According to GGA-PBE, Na2ZnS2 [P21/c] has a formation enthalpy of -0.99 eV per atom. According to GGA-PBE, NiAs-type CuSn has a DOS near EF (about ±0.2 eV) of 0.333 states/eV per atom and an avg. Fermi velocity vF of 11.05 10⁵ m/s. According to GGA-PBEsol, monoclinic In2GaAlSb4 [Pm, No. 6] (+0.8% biaxial strain in the (100) plane) has a cell volume per atom of 31.9 Å³/atom. At the SCAN level, orthorhombic HfTiSiGe [Pmm2, No. 25] (at 8 GPa) shows a DOS near EF (about ±0.2 eV) of 0.469 states/eV per atom. According to PBE+D3(BJ), tetragonal NaAuB2Te4 [I422, No. 97] (on the lattice of NaAgB2Te4) has a DOS near EF (about ±0.2 eV) of 0.240 states/eV per atom. According to PET-MAD-S 1.6+D3(BJ) (machine-learned potential), orthorhombic MgSnO2 [Imma, No. 74] (at 8 GPa) has a cell volume per atom of 13.9 Å³/atom. According to DFT-LDA, tetragonal tantalum dioxide fluoride [P42/mmc, No. 131] (-1.6% biaxial strain in the (100) plane) has a cell volume per atom of 14.1 Å³/atom. According to r²SCAN, cubic Cd3ZnTe4 [P-43m, No. 215] has a G_Hill of 16.53 GPa, an aggregate Young's modulus Y (VRH) of 43.92 GPa, an elastic stiffness constant C11 of 56.34 GPa, an elastic stiffness constant C12 of 35.88 GPa and an elastic stiffness constant C44 of 22.80 GPa.